| Compound | Space group | Case | Method | Remark | Result | measured |
|---|---|---|---|---|---|---|
| magnesium zinc oxide (MgZnO$_{2}$) | P3m1, no. 156 | - | HSE06@PBE | - | calculated E$_{g}$ 4.12 eV | Mg0.5Zn0.5O (alloy): band gap = 4.5 eV (film, metastable solid solution) |
| GeAsO3 | Fm-3m | - | PBEsol | - | ΔH$_{f}$ -0.77 eV per atom | - |
| CuAu-ordered Ga$_{2}$AsSb | - | +3% axial strain in the [001] direction | PBE | - | calculated E$_{g}$ 0.00 eV | unstrained GaAs0.5Sb0.5 (alloy, F-43m): band gap = 0.81 eV |
| PbZrO$_{2}$Se | P4/mmm, no. 123 | at 2.5 gigapascals | optB88-vdW | - | calculated E$_{g}$ 1.03 eV | - |
| PtBi | Pm-3m | - | LDA | doubtful | Fermi-surface average of v$_{F}$ 9.763 10⁵ m/s | - |
| Ag$_{2}$FCl | P4/mmm, no. 123 | - | PBE+D3(BJ) | - | ΔH$_{f}$ -0.68 eV per atom | - |
| Ge$_{3}$Si$_{3}$N$_{8}$ | Cc, no. 9 | - | PBE | - | volume per atom 11.7 Å^3/atom | - |
| hafnium niobium tantalum silicide (Hf$_{2}$NbTaSi$_{4}$) | Pmmm, no. 47 | at 12 gigapascals | PBE | - | average DOS within approximately ±0.2 eV of the Fermi level 0.478 states/eV per atom | - |
| nickel silicide (NiSi) | F$\bar{4}$3m, no. 216 | - | LDA | doubtful: it includes the strain energy of another functional's geometry | ΔE relative to Pnma 841.7 meV atom⁻¹ | - |
| Hg$_{7}$S$_{6}$Se | Imm2, no. 44 | - | PET-OMat-S (machine-learned potential) | - | bulk modulus 47 GPa | - |
| tin sulfide (SnS$_{2}$) | Fd$\bar{3}$m, no. 227 | +1% axial strain in the [110] direction | revTPSS | - | calculated E$_{g}$ 1.25 eV | SnS2 (P-3m1): band gap = 2.22 eV (single crystal, n-type, grown by chlorine vapor transport) |
| In3GaSbAs3 | Pmm2 | - | PBEsol+D3 | doubtful: it includes the strain energy of another functional's geometry | ΔH$_{f}$ -0.16 eV per atom | - |
| VSnSSe$_{3}$ | P3m1, no. 156 | - | rev-vdW-DF2 | - | average DOS within approximately ±0.2 eV of the Fermi level 0.558 states/eV per atom; near-E$_{F}$ spin polarization 71.03 %; highest spin moment of any atom 1.262 μB | - |
| SnGeSb$_{4}$Te$_{8}$ | Cm, no. 8 | +1.2% isotropic strain within the (001) plane | PBEsol | - | calculated E$_{g}$ 0.00 eV | - |
| SnSi$_{2}$O$_{6}$ | C2, no. 5 | - | PBE0@PBE | - | calculated E$_{g}$ 5.83 eV | - |
| cadmium tin oxide (CdSn$_{3}$O$_{4}$) | Pmm2, no. 25 | - | r²SCAN+D3(BJ) | - | volume per atom 16.8 Å^3/atom | - |
| barium lead titanium oxide (BaPbTi$_{2}$O$_{6}$) | Fm$\bar{3}$m, no. 225 | - | PBE | - | calculated lowest direct band-gap energy E$_{dir}$ 1.863 eV | - |
| ZrZn$_{3}$ intermetallic | Pm$\bar{3}$m, no. 221 | - | PET-MAD-S 1.6 (machine-learned potential) | - | longitudinal sound speed in the polycrystalline material 4.934 km/s; polycrystalline shear wave velocity 2.756 km/s; elastic-constant Debye temperature T$_{D}$ 359.6 K | - |
| Cd$_{4}$S$_{3}$Se | R3m, no. 160 | - | PBE+SOC | - | electron band mass 0.10 m₀ | - |
| lithium tantalum niobium oxide (Li$_{2}$TaNbO$_{6}$) | P4/mmm, no. 123 | - | PBE | - | volume per atom 12.4 Å^3/atom | - |
| LaLuScAlO6 | R3 | - | r²SCAN0 | - | calculated E$_{g}$ 6.60 eV | - |
| Hf3Zr2S10 | C2/m | +2% uniaxial strain along [010] | PBE+D3(BJ) | - | volume per atom 21.9 Å^3/atom | - |
| Al4GeO8 | C2/m | on the lattice of Ga4GeO8 | HSE06@PBE | - | calculated E$_{g}$ 4.91 eV | - |
| NiCu$_{5}$Al$_{2}$ intermetallic | R$\bar{3}$m, no. 166 | -3% (11$\bar{2}$0) biaxial strain, out-of-plane dimension fixed | PBEsol | doubtful | strain energy E$_{s}$ 28.39 meV atom⁻¹ | - |